Calculated properties

Calculations on Si2Cl6(ads) on a-SiO2, OH site density 4.1 /nm² (molecular adsorbate, areal density 0.69 nm⁻²) with r2SCAN+rVV10 (remark: one small patch, and a learned potential made the glass; the surface is metastable, as it has a lower form) yield a d_min(H···Cl) for O-H···Cl hydrogen bonds donated by the surface of 2.33 Å, a largest Si-Cl bond length change upon adsorption of 0.035 Å and a largest Si-Si bond length change upon adsorption of 0.005 Å.